Simulation summary

RbGeCl3 [R3c, no. 161] | r2SCAN+rVV10 | E_f: -1.54 eV/atom
RbLaPt4 [R-3m, no. 166] | r2SCAN+rVV10 | mean atomic volume: 20.2 Å³/atom
M'-type TmTaO4 | DFT-r2SCAN | mean atomic volume: 11.8 Å³/atom
elpasolite Cs2NaYF6 [Fm-3m, no. 225] | DFT-r2SCAN | density: 4.44 g/cm3 | decomposition energy ΔEd (compound minus competing phases): -29 meV atom⁻¹ | energy of cohesion: 4.79 eV/atom
W3ReSiP5 [Cm, no. 8] | DFT-r2SCAN | net magnetic moment μ: 0.00 μB/atom
CaBi2 [Cmcm, no. 63], (130) surface plane | DFT-PBE | WF: 3.58 eV
La2SbI2 [P-3m1, no. 164] | rev-vdW-DF2 | calculated band gap: 0.00 eV
IrB [Cmcm, no. 63] | DFT-r2SCAN | E_f: -0.09 eV/atom